* ZrTiGe2O8 in Cmm2, (100) surface, 9.6 Å film: HSE06 hybrid DFT calculated band gap 2.80 eV
* ThPo2Br2 in C2/m, (001) surface, 6.7 Å film: HSEsol calculated band gap 1.51 eV
* TmHg in Pm3̄m: HSE06 hybrid DFT calculated band gap 0.00 eV
* Ti₂Ni₂AlBi in I4̄2d: DFT (PBEsol) calculated band gap 0.51 eV
* V₈Cr in I4/mmm, (100) face, 8.8 Å thick film: HSE03 calculated band gap 0.00 eV
* TaTcIrAl in F4̄3m, (110) face, 6.5 Å thick film: HSE12s calculated band gap 0.00 eV
* Sn₂Ge₃Se₂Te₃ in R3m, (112̄0) face, 4.2 Å thick film: SCAN calculated band gap 1.01 eV
* GeSi3 in P-4m2, (100) surface, 13.6 Å film, hydrogen-capped: HSEsol calculated band gap 1.44 eV
* Ca2MgS3 in P-3m1: HISS calculated band gap 4.08 eV
* Mg₂Zn₂Al, slab cut parallel to the (100) plane, around 13 Å in thickness, indices relative to the ordered structure's axes, outermost Mg exchanged for Ca: HISS calculated band gap 0.00 eV
* avogadrite (potassium tetrafluoroborate), (001) face, 10.5 Å thick film: HSE06 hybrid DFT calculated band gap 9.57 eV
* Ti2GaGe3, (010) film, about 11 Å thick (on the ordered crystal's own axes): DFT (PBEsol) calculated band gap 0.00 eV